With HSE06 on r2SCAN geometries, we obtain for an In atom (bonded to 5 O; to 4 O without the defect; 3.27 Å from the defect) at an O vacancy (charge 0; the missing O was bonded to 3 In and 1 Zn; nearest metals In at 1.5 Å, In at 2.0 Å, Zn at 2.8 Å, In at 2.8 Å and In at 3.3 Å) in amorphous InGaZnO4 of low density (5.24 g/cm³) (remark: such values missed their lab check, which had only other elements; a learned potential made the glass) a quadrupole coupling C_Q of ¹¹⁵In of 223 MHz.